Calculated properties

## Si–N bond cleavage in the silicon oxynitride cluster model Si(OSiH<sub>3</sub>)(NH<sub>2</sub>)<sub>2</sub>-NHSiH<sub>3</sub> by H<sub>3</sub>PO<sub>4</sub> together with H<sub>3</sub>O⁺ in aqueous solution, reactants plus 3 explicit H2O, preformed etchant complex conc. 1 M, associative mechanism
PBE0-D3(BJ)/SMD//B3LYP-D4 results
remark: this method missed its lab check
relative Gibbs energy of adduct IM6 at 25 °C (separated reactants = 0): -106.7 kJ/mol
Gibbs free energy of TS7 relative to separated reactants (Si–N cleavage, 25 °C): -67.8 kJ/mol
Gibbs free energy change from the separated reactants to the product complex at 25 °C: -122.2 kJ/mol